## magnesium hafnate in Cm
DFT-LDA results
remark: doubtful
hole mass (harmonic mean over directions): 1.293 m_e

## magnesium yttrium telluride (MgY<sub>2</sub>Te<sub>4</sub>) in P-6m2
DFT-LDA results
hole mass (harmonic mean over directions): 0.642 m_e

## HfSi<sub>5</sub>N<sub>8</sub> in R-3m
GGA-PBE results
hole mass (harmonic mean over directions): 0.616 m_e

## ordered Si<sub>0.5</sub>Ge<sub>0.5</sub>O<sub>2</sub> in P-42<sub>1</sub>m
r²SCAN results
hole mass (harmonic mean over directions): 1.286 m_e

## scandium gallium aluminum nitride (ScGaAl<sub>2</sub>N<sub>4</sub>) in Pm
GGA-PBE results
remark: doubtful
hole mass (harmonic mean over directions): 1.496 m_e

## lead zirconium hafnium oxide (Pb<sub>2</sub>ZrHfO<sub>6</sub>) in P4mm
r²SCAN results
hole mass (harmonic mean over directions): 0.626 m_e

## ZnPbCl6, sheet
DFT-LDA results
remark: doubtful
hole mass (harmonic mean over directions): 2.664 m_e

## GeSiN2O in Cm, +3% uniaxial strain along [010], other dimensions held
GGA-PBE results
hole mass (harmonic mean over directions): 2.232 m_e
energy relative to the unstrained cell: 8.743 meV/atom
uniaxial stress, positive in tension: 7.395 GPa